DFT-r2SCAN run on NaLaZrTiO6 in P2/m (remark: doubtful: the cell and its end members may not have kept one structure) finished: mixing enthalpy with respect to Cmmm NaLaTi2O6 and Cmmm NaLaZr2O6 = 17.60 meV per atom